[MS-B86bl] beta-PbO (space group Pbcm), -0.5% equibiaxial strain in (100): theoretical band gap = 2.1 eV; vs experiment: unstrained PbO (orthorhombic, Pbcm): band gap 2.67 eV (300 K, indirect)
[hybrid DFT (HSE06)] TaNb5Si2 (space group P-4m2): theoretical band gap = 0.0 eV